First-principles data

monoclinic LiInGaI₃ (P2₁/m) by r2SCAN+rVV10 -> electric field gradient (EFG) Vzz at lithium nuclei -0.017 ×10²¹ V/m², asymmetry parameter of the electric field gradient at Li 0.90, magnitude of e²qQ/h at the Li site 0.016 MHz, position of the highest-frequency peak in the lithium NQR spectrum 0.009 MHz, electric field gradient (EFG) Vzz at indium nuclei 3.27 ×10²¹ V/m², asymmetry parameter of the electric field gradient at In 0.11
rhombohedral ZnC₂S₂O₆F₆ (R3̄) by r2SCAN+rVV10 -> electric field gradient (EFG) Vzz at sulfur nuclei -0.97 ×10²¹ V/m², asymmetry parameter of the electric field gradient at S 0.00, magnitude of e²qQ/h at the S site 1.63 MHz, position of the highest-frequency peak in the sulfur NQR spectrum 0.814 MHz, electric field gradient (EFG) Vzz at oxygen nuclei 12.9 ×10²¹ V/m², asymmetry parameter of the electric field gradient at O 0.24
orthorhombic SrZn₃ (Cmcm) by r²SCAN -> electric field gradient (EFG) Vzz at strontium nuclei 5.77 ×10²¹ V/m², asymmetry parameter of the electric field gradient at Sr 0.28, magnitude of e²qQ/h at the Sr site 42.5 MHz, position of the highest-frequency peak in the strontium NQR spectrum 7.04 MHz
Nb4O5 (P42/nmc) by r²SCAN -> electric field gradient (EFG) Vzz at niobium nuclei 4.35 ×10²¹ V/m², asymmetry parameter of the electric field gradient at Nb 0.05, magnitude of e²qQ/h at the Nb site 33.7 MHz, position of the highest-frequency peak in the niobium NQR spectrum 5.61 MHz
rhombohedral Mg₂ScCr₃S₈ (R3̄m) by r²SCAN -> electric field gradient (EFG) Vzz at magnesium nuclei -0.128 ×10²¹ V/m², asymmetry parameter of the electric field gradient at Mg 0.00, magnitude of e²qQ/h at the Mg site 0.614 MHz, position of the highest-frequency peak in the magnesium NQR spectrum 0.184 MHz, electric field gradient (EFG) Vzz at scandium nuclei -1.05 ×10²¹ V/m², asymmetry parameter of the electric field gradient at Sc 0.00
Ba2Ag3Sn6 (P-62m) by r²SCAN -> electric field gradient (EFG) Vzz at barium nuclei -0.67 ×10²¹ V/m², asymmetry parameter of the electric field gradient at Ba 0.00, magnitude of e²qQ/h at the Ba site 3.80 MHz, position of the highest-frequency peak in the barium NQR spectrum 1.90 MHz, electric field gradient (EFG) Vzz at silver nuclei 2.79 ×10²¹ V/m², asymmetry parameter of the electric field gradient at Ag 0.89
orthorhombic U₂MnC₃ (Immm) by r²SCAN -> electric field gradient (EFG) Vzz at manganese nuclei -8.97 ×10²¹ V/m², asymmetry parameter of the electric field gradient at Mn 0.78, magnitude of e²qQ/h at the Mn site 71.6 MHz, position of the highest-frequency peak in the manganese NQR spectrum 19.6 MHz
monoclinic NiCoSe₄ (P2/m) by r2SCAN+rVV10 -> electric field gradient (EFG) Vzz at nickel nuclei 1.41 ×10²¹ V/m², asymmetry parameter of the electric field gradient at Ni 0.45, magnitude of e²qQ/h at the Ni site 5.51 MHz, position of the highest-frequency peak in the nickel NQR spectrum 2.84 MHz, electric field gradient (EFG) Vzz at cobalt nuclei 2.36 ×10²¹ V/m², asymmetry parameter of the electric field gradient at Co 0.15
monoclinic BaZnMnF₇ (P2₁/c) by r2SCAN+U -> electric field gradient (EFG) Vzz at barium nuclei -7.01 ×10²¹ V/m², asymmetry parameter of the electric field gradient at Ba 0.62, magnitude of e²qQ/h at the Ba site 40.0 MHz, position of the highest-frequency peak in the barium NQR spectrum 21.2 MHz, electric field gradient (EFG) Vzz at zinc nuclei 4.21 ×10²¹ V/m², asymmetry parameter of the electric field gradient at Zn 0.48
anti-ThCr2Si2-type La₂BiO₂ by r²SCAN -> electric field gradient (EFG) Vzz at lanthanum nuclei 5.15 ×10²¹ V/m², asymmetry parameter of the electric field gradient at La 0.00, magnitude of e²qQ/h at the La site 25.7 MHz, position of the highest-frequency peak in the lanthanum NQR spectrum 5.50 MHz, electric field gradient (EFG) Vzz at bismuth nuclei -78.8 ×10²¹ V/m², asymmetry parameter of the electric field gradient at Bi 0.00
double perovskite Sr₂FeSbO₆ (P2₁/c) by r2SCAN+U -> electric field gradient (EFG) Vzz at antimony nuclei 0.47 ×10²¹ V/m², asymmetry parameter of the electric field gradient at Sb 0.21, magnitude of e²qQ/h at the Sb site 6.19 MHz, position of the highest-frequency peak in the antimony NQR spectrum 1.84 MHz
Zn2Mn(AsO4)2 (P-1) by r2SCAN+U -> electric field gradient (EFG) Vzz at zinc nuclei -2.18 ×10²¹ V/m², asymmetry parameter of the electric field gradient at Zn 0.82, magnitude of e²qQ/h at the Zn site 6.42 MHz, position of the highest-frequency peak in the zinc NQR spectrum 1.75 MHz, electric field gradient (EFG) Vzz at manganese nuclei 13.3 ×10²¹ V/m², asymmetry parameter of the electric field gradient at Mn 0.38